Calculated properties

r²SCAN+rVV10 run on a single Ru adatom on one layer of pseudomorphic Nb on Ta(110) (remark: the added element's arrangement is assumed) finished: d(ad–Nb), shortest, most stable site = 2.38 angstrom, adatom z coordinate at its ground-state site, with the clean surface's topmost atom at z = 0 = 1.69 angstrom, Bader charge q in the most favorable site = -0.92 e, Hirshfeld spin moment (absolute value) of the adsorbed atom at its global-minimum adsorption site = 0.00 Bohr magnetons